{"formula": "gas-phase ion-pair formation e⁻ + ZnEt(CF3) → ZnEt⁺ + CF3⁻ + e⁻", "xc": "r2SCAN-D4//ωB97X-D3(BJ)", "remark": "not checked against measurements", "thermochemical threshold energy at 0 K [eV]": 8.51}
{"formula": "a shorted capacitor of tetragonal (P4mm) KNbO3 (001) between Rh(001) electrodes", "case": "17 cation planes thick, ending in KO, fcc Rh strained to fit the film, abrupt single-domain model, at the interface that the polarization points toward", "xc": "r2SCAN+rVV10", "remark": "not checked against measurements", "areal density of contacts from the film's O to the electrode's Rh [per nm²]": 6.3, "shortest length of contacts from the film's O to the electrode's Rh [Å]": 2.19, "mean length of contacts from the film's O to the electrode's Rh [Å]": 2.19, "areal density of contacts from the film's K to the electrode's Rh [per nm²]": 31.7, "shortest length of contacts from the film's K to the electrode's Rh [Å]": 2.72, "mean length of contacts from the film's K to the electrode's Rh [Å]": 3.50}